DFT results

[SevenNet-l3i5 (machine-learned potential)] YCo2SiP (I4mm) (remark: without LO-TO splitting): highest zone-center phonon = 360 cm⁻¹
[GGA-PBEsol] Lu4TeS5 (Pm): longitudinal speed of sound in a polycrystal = 3.466 km/s, transverse speed of sound in a polycrystal = 1.878 km/s, elastic Debye temperature = 214.9 K
[GGA-PBEsol] Ca3BeN2O (P4/mmm) (remark: without LO-TO splitting): highest zone-center phonon = 1227 cm⁻¹
[r²SCAN] B-type Y2O3, +0.75% strain applied along the [100] axis: energy relative to the unstrained cell = 0.324 meV/atom, uniaxial stress, positive in tension = 1.012 GPa
[GGA-PBEsol] Sn2CGe (R3m, #160): theoretical band gap = 0.00 eV
[HSE06] Pd4Al3 (Immm, #71): density of states within about 0.4 eV of the Fermi level = 0.293 states/eV per atom
[r²SCAN] Ru4Ni3PdP4 (P-43m, #215): highest zone-centre vibration of the computed cell = 460.7 cm⁻¹, energy of mixing from RuPdP and RuNiP in the F-43m structure = 15.06 meV/atom
[GGA-PBEsol] Al2AsBi (I-42d, #122): volume = 27.0 Å³ per atom
[optPBE-vdW] GaGeP (P3m1, #156): formation energy = -0.25 eV per atom
[GGA-PBEsol] V5Ni (P2/m, #10), under biaxial strain of +1.5% in the (001) plane (remark: doubtful: it relaxed to a cell whose proportions differ from the given one's by over 8%): density of states within about 0.2 eV of the Fermi level = 1.234 states/eV per atom, energy relative to the unstrained cell = 4.727 meV/atom, mean in-plane stress, positive in tension = 3.868 GPa
[OFR2] Ag3In2GaO6 (C2/m): formation energy = -1.21 eV per atom
[HSE06] Ta2CrIr (P4/mmm, #123), P = 8 GPa: density of states within about 0.2 eV of the Fermi level = 0.485 states/eV per atom, mean Fermi velocity = 4.403 10⁵ m/s